Calculations on cubic Li2PdH6 (Fm-3m, No. 225) with HSE06 yield a calculated E_gap of 3.0 eV. With VASP (RPBE), we obtain for the Ir3Sn layer on the (111) face of iridium held at 100 °C a minimum site-exchange energy with the second layer of 1.05 eV, an E_ads(CO) of -1.34 eV, a wavenumber of the C–O stretching vibration of CO adsorbed atop of 2044 cm-1 and a CO* coverage of 0.27 ML.